[r²SCAN] amorphous In-Ga-Zn-O (In:Ga:Zn = 2:1:1), 12 O atoms (those within 4 Å of the defect) at an O vacancy holding one H (charge +1; as H on metal; the missing O was bonded to 3 In and 1 Ga; nearest metals In at 2.0 Å, Ga at 2.0 Å, In at 2.7 Å, In at 3.3 Å and Ga at 3.6 Å) (remark: not checked against measurements; a learned potential made the glass; without the cell's charged background, about 0.2 eV higher per unit of positive charge): mean initial-state O 1s binding-energy shift (relative to the same atoms without the defect) = 0.10 eV
[r²SCAN] amorphous In-Ga-Zn-O (In:Ga:Zn = 3:1:2), 10 O atoms (those within 4 Å of the defect) at an O vacancy (charge 0; the missing O was bonded to 2 In and 1 Ga; nearest metals Ga at 1.5 Å, In at 1.8 Å, In at 2.5 Å, Ga at 3.4 Å and Zn at 3.5 Å) (remark: not checked against measurements; a learned potential made the glass): mean initial-state O 1s binding-energy shift (relative to the same atoms without the defect) = -0.09 eV
[r²SCAN] amorphous In-Ga-Zn-O (In:Ga:Zn = 1:1:2), 12 O atoms (those within 4 Å of the defect) at an O vacancy (charge 0; the missing O was bonded to 1 In, 1 Ga and 2 Zn; nearest metals Ga at 1.7 Å, Zn at 1.7 Å, In at 1.8 Å, Zn at 2.3 Å and In at 3.4 Å) (remark: not checked against measurements; a learned potential made the glass): mean initial-state O 1s binding-energy shift (relative to the same atoms without the defect) = 0.02 eV
[r²SCAN] indium zinc oxide (amorphous, 5 In per 1 Zn), 12 O atoms (those within 4 Å of the defect) at interstitial H (charge -1; as H on metal; nearest metals In at 1.9 Å, In at 2.0 Å, In at 2.7 Å, In at 2.9 Å and In at 3.4 Å) (remark: not checked against measurements; a learned potential made the glass; usually not the lowest form at this charge; includes a lasting rearrangement of the glass; without the cell's charged background, about 0.2 eV higher per unit of positive charge): mean initial-state O 1s binding-energy shift (relative to the same atoms without the defect) = -0.01 eV
[r²SCAN] amorphous InGaZnO4 quenched at 3 K/ps, 20 non-hydroxyl O atoms (those within 4 Å of the defect) at an O vacancy holding two H (charge +2; as one H on metal and a hydroxyl; the missing O was bonded to 2 In and 1 Ga; nearest metals Ga at 1.9 Å, In at 2.0 Å, In at 2.3 Å, Ga at 3.3 Å and Zn at 3.6 Å) (remark: not checked against measurements; a learned potential made the glass; without the cell's charged background, about 0.2 eV higher per unit of positive charge): mean initial-state O 1s binding-energy shift (relative to the same atoms without the defect) = 0.11 eV
[r²SCAN] amorphous In-Ga-Zn-O (In:Ga:Zn = 2:3:1), 13 non-hydroxyl O atoms (those within 4 Å of the defect) at interstitial H (charge -1; as a hydroxyl; nearest metals Ga at 2.5 Å, Ga at 2.7 Å, In at 2.8 Å, In at 3.0 Å and Ga at 3.2 Å) (remark: not checked against measurements; a learned potential made the glass; it may ionize in a larger cell; metals trap two of the electrons, and in HSE06 such forms are almost never as stable as charge +1; without the cell's charged background, about 0.2 eV higher per unit of positive charge): mean initial-state O 1s binding-energy shift (relative to the same atoms without the defect) = -0.13 eV
[PBEsol on HSE06 geometries] amorphous HfO2 film on amorphous InGaZn4O7, model's 5 O atoms bonded to two In and two Zn in the amorphous InGaZn4O7 in a stack (remark: atoms' shifts narrowly missed their lab check; one small model of the interface): mean initial-state O 1s binding-energy shift (relative to the mean line inside the amorphous InGaZn4O7) = -0.24 eV, lowest initial-state O 1s binding-energy shift (relative to the mean line inside the amorphous InGaZn4O7) = -0.41 eV, highest initial-state O 1s binding-energy shift (relative to the mean line inside the amorphous InGaZn4O7) = -0.03 eV
[r²SCAN] amorphous In-Ga-Zn-O (In:Ga:Zn = 1:3:6), 10 non-hydroxyl O atoms (those within 4 Å of the defect) at interstitial H (charge -1; as a hydroxyl; nearest metals Zn at 2.5 Å, Zn at 2.5 Å, Zn at 2.6 Å, Zn at 2.8 Å and Zn at 3.0 Å) (remark: not checked against measurements; a learned potential made the glass; it may ionize in a larger cell; metals trap two of the electrons, and in HSE06 such forms are almost never as stable as charge +1; without the cell's charged background, about 0.2 eV higher per unit of positive charge): mean initial-state O 1s binding-energy shift (relative to the same atoms without the defect) = -0.16 eV
[r²SCAN] amorphous In-Ga-Zn-O (In:Ga:Zn = 5:1:6), 11 O atoms (those within 4 Å of the defect) at an O vacancy (charge 0; the missing O was bonded to 4 In; nearest metals In at 1.5 Å, In at 2.1 Å, In at 2.2 Å, In at 2.6 Å and Zn at 3.7 Å) (remark: not checked against measurements; a learned potential made the glass): mean initial-state O 1s binding-energy shift (relative to the same atoms without the defect) = 0.13 eV
[PBEsol on r2SCAN geometries] o-Hf0.5Zr0.5O2 layer with TiN(111) contacts on both sides and a surplus of 5.6 O atoms per nm², model's 9 O atoms bonded to three Ti and two Zr in the orthorhombic Hf0.5Zr0.5O2 in a stack (remark: atoms' shifts narrowly missed their lab check; one small model of the interface; the oxide has a head-to-head domain wall; the shift's zero is unsure by a few tenths of an eV): mean initial-state O 1s binding-energy shift (relative to the mean line 3 to 5.5 Å from the metal in the orthorhombic Hf0.5Zr0.5O2) = 0.14 eV, lowest initial-state O 1s binding-energy shift (relative to the mean line 3 to 5.5 Å from the metal in the orthorhombic Hf0.5Zr0.5O2) = -0.09 eV, highest initial-state O 1s binding-energy shift (relative to the mean line 3 to 5.5 Å from the metal in the orthorhombic Hf0.5Zr0.5O2) = 0.28 eV
[r²SCAN] amorphous In-Ga-Zn-O (In:Ga:Zn = 2:1:3), 11 O atoms (those within 4 Å of the defect) at interstitial H (charge -1; as H on metal; nearest metals In at 1.8 Å, In at 2.5 Å, In at 2.9 Å, In at 3.2 Å and Zn at 3.3 Å) (remark: not checked against measurements; a learned potential made the glass; usually not the lowest form at this charge; without the cell's charged background, about 0.2 eV higher per unit of positive charge): mean initial-state O 1s binding-energy shift (relative to the same atoms without the defect) = -0.11 eV
[PBEsol on HSE06 geometries] Al2O3/GaN(0001), model's 2 O atoms bonded to two Al in the amorphous Al2O3 in a stack (remark: atoms' shifts narrowly missed their lab check; one small model of the interface; the glass has partly ordered): mean initial-state O 1s binding-energy shift (relative to the mean line inside the amorphous Al2O3) = -0.81 eV, lowest initial-state O 1s binding-energy shift (relative to the mean line inside the amorphous Al2O3) = -1.04 eV, highest initial-state O 1s binding-energy shift (relative to the mean line inside the amorphous Al2O3) = -0.58 eV
[r²SCAN] amorphous In-Ga-Zn-O (In:Ga:Zn = 5:1:3), 11 O atoms (those within 4 Å of the defect) at an O vacancy (charge 0; the missing O was bonded to 3 In and 1 Zn; nearest metals Zn at 1.6 Å, In at 2.0 Å, In at 2.2 Å, In at 2.4 Å and In at 3.6 Å) (remark: not checked against measurements; a learned potential made the glass; it may ionize in a larger cell): mean initial-state O 1s binding-energy shift (relative to the same atoms without the defect) = 0.09 eV
[r²SCAN] amorphous In-Ga-Zn-O (In:Ga:Zn = 1:2:1), 12 O atoms (those within 4 Å of the defect) at interstitial H (charge -1; as H on metal; nearest metals In at 1.8 Å, In at 2.6 Å, In at 3.2 Å, In at 3.4 Å and Ga at 3.4 Å) (remark: not checked against measurements; a learned potential made the glass; usually not the lowest form at this charge; without the cell's charged background, about 0.2 eV higher per unit of positive charge): mean initial-state O 1s binding-energy shift (relative to the same atoms without the defect) = 0.02 eV
[r²SCAN] amorphous Ga-Zn oxide (Ga:Zn = 5:1), 13 O atoms (those within 4 Å of the defect) at an O vacancy holding one H (charge +1; as H on metal; the missing O was bonded to 3 Ga; nearest metals Ga at 1.8 Å, Ga at 2.2 Å, Ga at 2.4 Å, Ga at 3.3 Å and Ga at 3.5 Å) (remark: not checked against measurements; a learned potential made the glass; without the cell's charged background, about 0.2 eV higher per unit of positive charge): mean initial-state O 1s binding-energy shift (relative to the same atoms without the defect) = 0.18 eV
[r²SCAN] amorphous In-Ga-Zn oxide (In:Ga:Zn = 4:1:1), 11 O atoms (those within 4 Å of the defect) at an O vacancy (charge 0; the missing O was bonded to 2 In, 1 Ga and 1 Zn; nearest metals Ga at 1.3 Å, In at 2.0 Å, In at 2.4 Å, Zn at 2.5 Å and In at 3.5 Å) (remark: not checked against measurements; a learned potential made the glass): mean initial-state O 1s binding-energy shift (relative to the same atoms without the defect) = 0.09 eV
[PBEsol on HSE06 geometries] a-HfO2/a-SiO2 stack (model 2), model's 3 O atoms bonded to two Si and one Hf in the amorphous SiO2 in a stack (remark: atoms' shifts narrowly missed their lab check; one small model of the interface; includes this model's interface dipole): mean initial-state O 1s binding-energy shift (relative to the mean line inside the amorphous HfO2) = 1.00 eV, lowest initial-state O 1s binding-energy shift (relative to the mean line inside the amorphous HfO2) = 0.62 eV, highest initial-state O 1s binding-energy shift (relative to the mean line inside the amorphous HfO2) = 1.23 eV
[r²SCAN] amorphous In-Ga-Zn-O (In:Ga:Zn = 10:1:1), 13 O atoms (those within 4 Å of the defect) at an O vacancy (charge 0; the missing O was bonded to 3 In; nearest metals In at 1.8 Å, In at 1.8 Å, In at 3.0 Å, In at 3.2 Å and In at 3.5 Å) (remark: not checked against measurements; a learned potential made the glass): mean initial-state O 1s binding-energy shift (relative to the same atoms without the defect) = -0.07 eV
[r²SCAN] gallium zinc oxide (amorphous, 2 Ga per 1 Zn), 11 O atoms (those within 4 Å of the defect) at an O vacancy (charge 0; the missing O was bonded to 2 Ga and 1 Zn; nearest metals Ga at 1.5 Å, Ga at 1.7 Å, Zn at 2.2 Å, Ga at 3.2 Å and Ga at 3.3 Å) (remark: not checked against measurements; a learned potential made the glass): mean initial-state O 1s binding-energy shift (relative to the same atoms without the defect) = -0.04 eV
[r²SCAN] amorphous In-Ga-Zn oxide (In:Ga:Zn = 1:3:2), 11 O atoms (those within 4 Å of the defect) at an O vacancy (charge 0; the missing O was bonded to 1 In, 1 Ga and 2 Zn; nearest metals Ga at 1.5 Å, Zn at 1.5 Å, Zn at 2.3 Å, In at 2.7 Å and Ga at 3.4 Å) (remark: not checked against measurements; a learned potential made the glass): mean initial-state O 1s binding-energy shift (relative to the same atoms without the defect) = 0.02 eV
[r²SCAN] indium zinc oxide (amorphous, 1 In per 3 Zn), 13 non-hydroxyl O atoms (those within 4 Å of the defect) at interstitial H (charge +1; as a hydroxyl; nearest metals Zn at 2.4 Å, Zn at 2.5 Å, Zn at 2.6 Å, In at 2.7 Å and Zn at 2.8 Å) (remark: not checked against measurements; a learned potential made the glass; includes a lasting rearrangement of the glass; without the cell's charged background, about 0.2 eV higher per unit of positive charge): mean initial-state O 1s binding-energy shift (relative to the same atoms without the defect) = 0.05 eV
[r²SCAN] amorphous In-Ga-Zn-O (In:Ga:Zn = 1:1:4), 84 O atoms, defect-free, quenched sample 3 (remark: not checked against measurements; a learned potential made the glass): mean initial-state O 1s binding-energy shift (of the 4 bonded to 2 Ga and 1 Zn, relative to the mean of all) = 0.27 eV, mean initial-state O 1s binding-energy shift (of the 6 bonded to 1 Ga and 2 Zn, relative to the mean of all) = -0.25 eV, mean initial-state O 1s binding-energy shift (of the 9 bonded to 1 Ga and 3 Zn, relative to the mean of all) = -0.08 eV, mean initial-state O 1s binding-energy shift (of the 5 bonded to 2 In, 1 Ga and 1 Zn, relative to the mean of all) = 0.19 eV, mean initial-state O 1s binding-energy shift (of the 7 bonded to 2 In and 2 Zn, relative to the mean of all) = 0.12 eV, mean initial-state O 1s binding-energy shift (of the 8 bonded to 1 In, 1 Ga and 1 Zn, relative to the mean of all) = -0.15 eV
[r²SCAN] glassy In2O3, 11 non-hydroxyl O atoms (those within 4 Å of the defect) at interstitial H (charge +1; as a hydroxyl; nearest metals In at 2.6 Å, In at 2.6 Å, In at 2.6 Å, In at 3.1 Å and In at 3.5 Å) (remark: not checked against measurements; a learned potential made the glass; without the cell's charged background, about 0.2 eV higher per unit of positive charge): mean initial-state O 1s binding-energy shift (relative to the same atoms without the defect) = 0.10 eV
[PBEsol on r2SCAN geometries] W(110)/a-Al2O3/W(110) MIM structure with 6.2 added oxygen atoms per nm², model's 16 O atoms bonded to three W and one Al in the amorphous Al2O3 in a stack (remark: atoms' shifts narrowly missed their lab check; one small model of the interface; the stack has a lower, rebuilt form; the shift's zero is unsure by a few tenths of an eV): mean initial-state O 1s binding-energy shift (relative to the mean line 3 to 5.5 Å from the metal in the amorphous Al2O3) = 0.96 eV, lowest initial-state O 1s binding-energy shift (relative to the mean line 3 to 5.5 Å from the metal in the amorphous Al2O3) = 0.75 eV, highest initial-state O 1s binding-energy shift (relative to the mean line 3 to 5.5 Å from the metal in the amorphous Al2O3) = 1.20 eV